First-principles data

When Cd6SeTe5 (R3, #146) is calculated with LDA, the formation energy is -0.39 eV per atom.